Simulation summary

[DFT-PBEsol] pseudomorphic Ta on clean TaC(100) (remark: the same calculation in r2SCAN+rVV10 missed its lab check on wetting): formation energy per atom of monolayer 1 relative to the unstrained bulk metal (negative = wetting) = 0.78 eV, energy change per atom on transferring metal from its unstrained bulk to monolayer 2 = 0.00 eV, energy change per atom on transferring metal from its unstrained bulk to monolayer 3 = -0.29 eV, first-monolayer wetting energy per unit area relative to the bulk metal (negative = wetting) = 1.26 J m-2, −E_ads per atom for the first monolayer, relative to free atoms (positive = bound) = 8.15 eV
[r2SCAN-D4//ωB97X-D3(BJ)] gas-phase dissociative ionization e⁻ + Ir(EtCp)(C2H4)2 → Ir(C2H4)2⁺ + EtCp + 2 e⁻ (remark: not checked against measurements; a ground state's spin is unsure): thermochemical reaction threshold ΔE(0 K) = 11.06 eV
[RPBE on rescaled PBEsol geometries] Pt (#225), free-standing (111) nanofilm (thickness 4.07 nm), at 300 K, for charge transport in the [12̄1] direction in a slab of 18 atomic planes (remark: not checked against measurements): conductance per unit width in the ballistic limit = 90.9 G₀/nm, Sharvin conductance per unit area = 1.70 ×10¹⁵ S/m², conductance per unit cross section relative to bulk in the ballistic limit = 0.831, conductivity relative to bulk at the same constant relaxation time = 0.714
[DFT (r2SCAN)] fcc Rh Σ7 (321)[1̄11] symmetrical tilt boundary containing Si, replacing rhodium 0.5 Å from the grain-boundary plane, one solute atom for every 0.81 nm² (remark: this method missed its lab check): energy of the segregated solute minus that of the solute on a substitutional site in bulk Rh = -0.86 eV